r²SCAN with independent particles and HSE06's gap predicts that BaCu₂O₂ in I4₁/amd (gap: HSE06, wavelength: 589, thickness: 500) has a polarization anisotropy of the absorption onset of 0.70 eV, an α(589 nm) of 0.00 per μm, a photovoltaic efficiency limit for an absorber thickness of 500 nm of 7.2 % and an independent-particle electronic dielectric constant of 4.99.
r²SCAN with independent particles and HSE06's gap gives CsCuO in Cmcm (gap: HSE06, wavelength: 589, thickness: 500) a polarization anisotropy of the absorption onset of 1.04 eV, an α(589 nm) of 0.00 per μm, a photovoltaic efficiency limit for an absorber thickness of 500 nm of 12.6 % and an independent-particle electronic dielectric constant of 3.51.
r²SCAN+U with independent particles and r²SCAN+U's gap predicts that inverse trirutile Cr₂WO₆ (gap: own, wavelength: 589, thickness: 500) has a polarization anisotropy of the absorption onset of 0.11 eV, an α(589 nm) of 0.44 per μm, a photovoltaic efficiency limit for an absorber thickness of 500 nm of 13.2 % and an independent-particle electronic dielectric constant of 6.54.
r²SCAN with independent particles and HSE06's gap gives Mg₂Mn₂Ta₂O₉ in P3̄c1 (gap: HSE06, wavelength: 589, thickness: 500) a polarization anisotropy of the absorption onset of 0.04 eV, an α(589 nm) of 0.00 per μm, a photovoltaic efficiency limit for an absorber thickness of 500 nm of 0.0 %, an independent-particle electronic dielectric constant of 4.01 and an Abbe number of 30.7.